Task: estimate the r2SCAN meta-GGA result for Pd3S in Cmcm.
Answer: 4d orbital population per Pd atom (occupied states) 9.2, normalized first moment of the occupied Pd 4d projected density of states about E$_F$ -2.61 eV, 3p orbital population per S atom (occupied states) 4.3 and normalized first moment of the occupied S 3p projected density of states about E$_F$ -5.63 eV

Q: What does r2SCAN meta-GGA give for MgIn9Ga2 in P4/mmm?
A: The formation energy is 0.02 eV per atom.

Task: estimate the r2SCAN meta-GGA result for Sr2AgAl7 in P4mm.
Answer: optical dielectric constant (real part, 633 nm) -1.5 and imaginary part of the dielectric constant at a wavelength of 633 nm 30

Task: estimate the r2SCAN meta-GGA result for HoNiSn2 in Pnma.
Answer: formation energy -0.59 eV per atom

Task: estimate the r2SCAN meta-GGA result for CaAg2Ge2 in I4/mmm.
Answer: ρ × λ (worst axis) 18.6 ×10⁻¹⁶ Ω m²

Task: estimate the r2SCAN meta-GGA result for Sc3Hf2N4 in C2/m.
Answer: CIELAB lightness 76, CIE a* -4, CIE b* 9 and C* (CIELAB color) 10

Q: What does r2SCAN+U give for rhombohedral TcNiF$_6$ in #148?
A: The V/N is 12.7 A^3/atom.

Task: estimate the r2SCAN+rVV10 shifted to the HSE06 gap result for tetragonal In$_3$AgTe$_4$ in #115.
Answer: real part of the refractive index at 589 nm with the electric field perpendicular to c 2.91 and refractive index at 589 nm for light polarized along c 3.04

Q: What does r2SCAN meta-GGA give for orthorhombic Y$_3$TeO$_7$ in #63?
A: The ρ × λ (worst axis) is 364 ×10⁻¹⁶ Ω m².

Q: What does r2SCAN+rVV10 shifted to the HSE06 gap give for AgCu5Cl12 in P-1?
A: The refractive index n (λ → ∞) is 2.16, the ε$_{inf}$ is 4.67, the refractive index at 589 nm is 2.37, the birefringence in the long-wavelength limit is 0.387, the birefringence value (Δn) at λ = 589 nm is 0.710 and the direct absorption edge (α = 1 μm⁻¹) is 1.83 eV.

Task: estimate the r2SCAN+U+rVV10 result for Cs2CoI4 in Pnma.
Answer: V/N 45.0 A^3/atom

Q: What does r2SCAN meta-GGA give for orthorhombic AlGa$_2$Pd$_8$ in #71?
A: The absorption cross section per unit volume of a small sphere in water from 400 to 700 nm is 17 μm²/μm³ and the absorption cross section per unit volume of a small sphere in water from 700 to 1350 nm is 5.0 μm²/μm³.